First-principles data

Within rev-vdW-DF2//r2SCAN+rVV10, the reaction HF(g) → F(surface) + 1/2 H2(g) on TiN(111), with a full layer of O in the places of the next N, after adsorbing 12.9 F per nm² (A = 0.93 nm² per surface cell) (remark: not checked against measurements; a rebuilt layer, which a real surface needn't reach) is found to have a cumulative average reaction energy up to this coverage, starting from zero of -0.68 eV.
The reaction HI(g) → I(surface) + 1/2 H2(g) on clean Al(110) surface after uptake of 6.7 I atoms/nm² (A = 0.90 nm² per surface cell) was studied in rev-vdW-DF2//r2SCAN+rVV10 (remark: r2SCAN+rVV10 missed its lab check), where its cumulative average reaction energy up to this coverage, starting from zero equals -1.47 eV.
The reaction 1/2 I2(g) → I(surface) on NiAl(110) slab, initially bare, with I surface coverage of 4.3 atoms per square nanometre (A = 0.92 nm² per surface cell) was studied in r2SCAN+rVV10 (remark: this method missed its lab check), where its cumulative average reaction energy up to this coverage, starting from zero equals -1.85 eV and its mean energy of reaction for raising the coverage from 1.1 per nm² to this value equals -1.86 eV.
Within HSE06//r2SCAN+rVV10, the reaction H(surface) + 1/2 Cl2(g) → Cl(surface) + 1/2 H2(g) on Si(110), with one H on each top Si atom, after replacing 9.6 H per nm² by Cl (1.25 nm² cell) (remark: r2SCAN+rVV10 missed its lab check on metals) is found to have a cumulative average reaction energy up to this coverage, starting from zero of -1.35 eV.
The reaction Cl(g) → Cl(surface) on clean Mo(100) surface after uptake of 5.1 Cl atoms/nm² (A = 0.79 nm² per surface cell) was studied in RPBE//r2SCAN+rVV10 (remark: r2SCAN+rVV10 missed its lab check; a rebuilt layer, which a real surface needn't reach; r2SCAN+rVV10's magnetism here may be an artefact), where its cumulative average reaction energy up to this coverage, starting from zero equals -4.13 eV.
Within r2SCAN+rVV10, the reaction 1/2 Br2(g) → Br(surface) on initially bare Cu(111), after adsorbing 1.5 Br per nm² (0.66 nm² cell) (remark: this method missed its lab check) is found to have a cumulative average reaction energy up to this coverage, starting from zero of -2.17 eV.
The reaction HCl(g) → HCl(surface, split or whole) on hydroxylated monoclinic HfO2(-111), with 2.3 terminal OH and 2.3 bridging OH per nm², after adsorbing 4.6 HCl per nm² (1.31 nm² cell) was studied in RPA@PBEsol//r2SCAN+rVV10 (remark: not checked against measurements), where its cumulative average reaction energy up to this coverage, starting from zero equals -1.42 eV.
Within rev-vdW-DF2//r2SCAN+rVV10, the reaction 2 N(surface) + 3/2 O2(g) → 3 O(surface) + N2(g) on originally pristine, bare β-phase Si<sub>3</sub>N<sub>4</sub>(10-10) surface with 3 O in place of 2 N at each of 3.0 locations per square nanometer (A = 1.32 nm² per surface cell) (remark: not checked against measurements; a rebuilt layer, which a real surface needn't reach; this coverage is unstable against its neighbours, or a lower structure was missed) is found to have a cumulative average reaction energy up to this coverage, starting from zero of -11.59 eV.
Within rev-vdW-DF2//r2SCAN+rVV10, the reaction 1/2 Br2(g) → Br(surface) on initially bare Si0.5Ge0.5(100), with buckled dimers (p(2×2)), after adsorbing 9.8 Br per nm² (A = 1.23 nm² per surface cell) (remark: r2SCAN+rVV10 missed its lab check on metals; a rebuilt layer, which a real surface needn't reach; one random arrangement of the alloy) is found to have a cumulative average reaction energy up to this coverage, starting from zero of -1.56 eV and a mean energy of reaction for raising the coverage from 8.2 per nm² to this value of -0.88 eV.
Within rev-vdW-DF2//r2SCAN+rVV10, the reaction HF(g) → HF(surface, split or whole) on initially bare MgO(100), after adsorbing 8.5 HF per nm² (1.41 nm² cell) (remark: not checked against measurements; a rebuilt layer, which a real surface needn't reach) is found to have a cumulative average reaction energy up to this coverage, starting from zero of -1.67 eV and a mean energy of reaction for raising the coverage from 5.7 per nm² to this value of -1.52 eV.
Within HSE06//r2SCAN+rVV10, the reaction O(surface) + 2 HBr(g) → 2 Br(surface) + H2O(g) on initially bare amorphous InGaZnO<sub>4</sub> surface after substitution of 2 Br for each of 3.4 O atoms per nm² (A = 1.16 nm² per surface cell) (remark: not checked against measurements; a rebuilt layer, which a real surface needn't reach; one patch of a glass that a learned potential made) is found to have a cumulative average reaction energy up to this coverage, starting from zero of -2.40 eV and a mean energy of reaction for raising the coverage from 1.7 per nm² to this value of -1.89 eV.
Within HSE06//r2SCAN+rVV10, the reaction O(surface) + 2 HF(g) → 2 F(surface) + H2O(g) on initially clean α-Al<sub>2</sub>O<sub>3</sub>(0001) surface with 7.3 O atoms per nm² each replaced by 2 F (A = 1.37 nm² per surface cell) (remark: not checked against measurements; a rebuilt layer, which a real surface needn't reach) is found to have a cumulative average reaction energy up to this coverage, starting from zero of -2.13 eV and a mean energy of reaction for raising the coverage from 5.1 per nm² to this value of -1.47 eV.